Calculated properties

According to r2SCAN meta-GGA, MgCdGe2As4 in P1, #1 has an enthalpy of formation of -0.3 eV per atom.
According to MACE-MPA-0+D3(BJ) (machine-learned potential), CClAs in I4mm, #107 has an enthalpy of formation of 0.9 eV per atom.
According to PET-OMat-S (machine-learned potential), L21 VCo2Si has an enthalpy of formation of -0.4 eV per atom.
At the rVV10 level, TiTaSnS6 in Cm, #8 shows an enthalpy of formation of -1.0 eV per atom.
According to PET-OMAD-S (machine-learned potential), ZrNb2WC4 in R3m, #160 has an enthalpy of formation of -0.5 eV per atom.
According to GGA-PBEsol, Zn2SiS4 in I-42d has an enthalpy of formation of -0.7 eV per atom.
According to r2SCAN meta-GGA, V5Pd2 in I4/mmm has an enthalpy of formation of -0.2 eV per atom.
At the GGA-PBEsol level, Cd5Be2Se2Te5 in R3m, #160 shows an enthalpy of formation of -0.3 eV per atom.
At the MS-PBEl level, VMnFeSn in F-43m, #216 shows an enthalpy of formation of -0.1 eV per atom.
At the GGA-PBEsol level, Co2Si3Ge in Pn-3m, #224 shows an enthalpy of formation of -0.5 eV per atom.
At the LAK level, Fe2NiSn in P4/mmm, #123 (remark: doubtful: it includes the strain energy of another functional's geometry) shows an enthalpy of formation of 0.1 eV per atom.
At the HSE06 hybrid DFT level, TaPt2Ni in Pmmn, #59 shows an enthalpy of formation of -0.8 eV per atom.